rev-vdW-DF2 run on bare Cu(111), ordered monolayer of the amine C4H11N (R-NH2 → RNH2*, R = butyl), 5.21 molecules per nm², 2 per cell (remark: not checked against measurements; not every molecule is bonded to the surface) finished: ΔE_rxn per molecule (vs uncoated surface + gas, negative if favourable) = -0.85 eV, reaction energy per unit area relative to the uncoated surface and gas-phase molecules (negative = favorable) = -4.4 eV/nm²
optB88-vdW on rev-vdW-DF2 geometries run on pristine W(110), ordered monolayer of the alcohol C18H38O (R-OH → RO* + ½ H2, R = octadecyl), 4.72 molecules/nm², 1 per cell (remark: not checked against measurements) finished: ΔE_rxn per molecule (vs uncoated surface + gas, negative if favourable) = -3.60 eV